Simulation summary

| Formula | Space group | Functional | Highest magnetic moment on any atom [μ_B] | μ_0M_s [T] | Magnetic energy difference ΔE = E_other − E_FM (lowest-energy other order) [meV per magnetic atom] |
|---|---|---|---|---|---|
| Na₄MnOF₄ | No. 160 | r2SCAN+U | 3.99 | 0.00 | -150 |